Crystal; Space group; Functional; Result
monoclinic InY6Ge2Se3; C2/m, no. 12; r2SCAN+rVV10; "unsigned quadrupole coupling constant (QCC) of Ge 16.2 MHz; highest Ge NQR frequency 2.69 MHz"
rhombohedral GdLi8O6; R-3, no. 148; r2SCAN; "Drude plasma energy ħΩ_p 1.14 eV; root-mean-square Fermi velocity 0.91 ×10⁵ m/s; ρλ 38.4 ×10⁻¹⁶ Ω m²; minimum plasma energy ħω_p 1.06 eV; maximum plasma energy ħω_p 1.29 eV; ρλ product along the best axis 31.7 ×10⁻¹⁶ Ω m²"